Computed values

Zr6PtPd intermetallic [No. 139], (100) surface, 9.3 Å thick film
functional: HSE06
N(E) within ~0.2 eV of EF: 0.697 states/eV per atom

RhCoZnSn intermetallic [No. 216], (110) surface, 4.3 Å thick film
functional: HSE06
N(E) within ~0.2 eV of EF: 0.467 states/eV per atom
spin polarization near EF: 1.58 %
largest atomic spin magnetic moment: 1.986 μB

La3Ir2PtSn3 intermetallic [No. 189], (10-10) surface, 13.0 Å thick film
functional: v2-sregTM
N(E) within ~0.2 eV of EF: 0.573 states/eV per atom

SnCoGe [F-43m]
functional: rMS-RPBEl
N(E) within ~0.2 eV of EF: 0.517 states/eV per atom
Fermi velocity averaged over the Fermi surface: 5.778 10⁵ m/s

Rh2NiZn3 intermetallic [No. 164], (10-10) surface, 10.8 Å thick film
functional: r2SCAN
N(E) within ~0.2 eV of EF: 0.651 states/eV per atom

Ca4IrPt intermetallic [No. 15], (001) surface, 7.8 Å thick film
functional: MS-PBEl
N(E) within ~0.2 eV of EF: 0.606 states/eV per atom

Sc3GaO [Cmcm]
functional: r2SCAN
N(E) within ~0.2 eV of EF: 0.658 states/eV per atom

CaAuAs [P-6m2]
functional: HSE12s
N(E) within ~0.2 eV of EF: 0.196 states/eV per atom
Fermi velocity averaged over the Fermi surface: 5.095 10⁵ m/s

AuGeTe4, (100) film, about 10 Å thick (on the ordered crystal's own axes)
functional: HSEsol+SOC
N(E) within ~0.2 eV of EF: 0.571 states/eV per atom

Ca2AuGa intermetallic [No. 38]
functional: HSE06
N(E) within ~0.2 eV of EF: 0.668 states/eV per atom
Fermi velocity averaged over the Fermi surface: 5.283 10⁵ m/s

strontium bismuth sulfide Sr3BiS4 [No. 139], (100) surface, 15.0 Å thick film
functional: r²SCAN+SOC
N(E) within ~0.2 eV of EF: 0.126 states/eV per atom

rubidium sodium nickel oxide RbNa2NiO2 [No. 139], (100) surface, 6.9 Å thick film
functional: PBEsol
N(E) within ~0.2 eV of EF: 0.758 states/eV per atom
spin polarization near EF: -98.17 %
largest atomic spin magnetic moment: 0.825 μB

ScAgZn2 intermetallic [No. 225]
functional: PBEsol
N(E) within ~0.2 eV of EF: 0.366 states/eV per atom
Fermi velocity averaged over the Fermi surface: 5.958 10⁵ m/s

Zr2Sn intermetallic [No. 62], (001) surface, 18.2 Å thick film
functional: LDA
N(E) within ~0.2 eV of EF: 1.003 states/eV per atom

NbRhAu intermetallic [No. 107], (110) surface, 11.9 Å thick film
functional: r2SCAN
N(E) within ~0.2 eV of EF: 0.593 states/eV per atom

Y2Pt4InAl intermetallic, slab model of the (10-10) surface, thickness t ≈ 8 Å
functional: HISS
N(E) within ~0.2 eV of EF: 0.380 states/eV per atom

BaPd2Au4 intermetallic [No. 139]
functional: BEEF-vdW
N(E) within ~0.2 eV of EF: 0.343 states/eV per atom

IrCo4Al5 intermetallic [No. 123]
functional: HSE12s
N(E) within ~0.2 eV of EF: 0.230 states/eV per atom

Ti2InN, (11-20) film, about 9 Å thick (on the ordered crystal's own axes)
functional: HSE06
N(E) within ~0.2 eV of EF: 0.368 states/eV per atom

ZrAu2Al intermetallic [No. 225], (110) surface, 7.0 Å thick film
functional: PBEsol
N(E) within ~0.2 eV of EF: 0.734 states/eV per atom

SrIr4In6 intermetallic [No. 121], (001) surface, 5.0 Å thick film
functional: r2SCAN
N(E) within ~0.2 eV of EF: 0.889 states/eV per atom

Nb2Ni2GeSi(010) slab [No. 26], 21.3 Å thick film
functional: r2SCAN
N(E) within ~0.2 eV of EF: 0.699 states/eV per atom

SrMgHfPt2 [I-4m2]
functional: r2SCAN
N(E) within ~0.2 eV of EF: 0.590 states/eV per atom

TiNbMo5 [Fmm2], (010) surface, 11.2 Å film
functional: r²SCAN+SOC
N(E) within ~0.2 eV of EF: 0.894 states/eV per atom

hafnium titanium nickel silicide HfTiNiSi3 [No. 38], (010) surface, 5.6 Å thick film
functional: PBEsol
N(E) within ~0.2 eV of EF: 1.006 states/eV per atom

La2Sc3 intermetallic [No. 166], (11-20) surface, 3.4 Å thick film
functional: r²SCAN+SOC
N(E) within ~0.2 eV of EF: 2.714 states/eV per atom

CuAl5 intermetallic [No. 47], (110) surface, 4.5 Å thick film
functional: PBEsol
remark: doubtful
N(E) within ~0.2 eV of EF: 0.430 states/eV per atom

SrMgAgSn2 intermetallic [No. 119]
functional: r²SCAN+D3(BJ)
N(E) within ~0.2 eV of EF: 0.209 states/eV per atom

Ti2Sn intermetallic [No. 63]
functional: BEEF-vdW
N(E) within ~0.2 eV of EF: 1.206 states/eV per atom

Zr3C2N(10-10) slab [No. 164], 5.7 Å thick film
functional: r2SCAN
N(E) within ~0.2 eV of EF: 0.590 states/eV per atom

hafnium zinc carbide Hf2ZnC [No. 166], (11-20) surface, 4.9 Å thick film
functional: HSE06
N(E) within ~0.2 eV of EF: 0.780 states/eV per atom

Ca4Mg3 intermetallic [No. 148], (11-20) surface, 14.9 Å thick film
functional: HSE06
N(E) within ~0.2 eV of EF: 0.776 states/eV per atom